Formula, Symmetry, Method, E_f [eV atom⁻¹]
SrCdHf2O6, P42/nmc, DFT-r2SCAN, -3.2